rhombohedral B2 O6 Sn1 Zr1 [R-3] | derived from the RPA on the volume (on PBEsol's orbitals) | density by the RPA: 4.49 g/cm³
hexagonal strontium mercury cadmium fluoride SrHgCdF6 [P-62c] | derived from the RPA on the volume (on PBEsol's orbitals) | density by the RPA: 7.38 g/cm³
tetragonal strontium mercury chloride SrHgCl4 [I4_1/a] | derived from the RPA on the volume (on PBEsol's orbitals) | density by the RPA: 4.38 g/cm³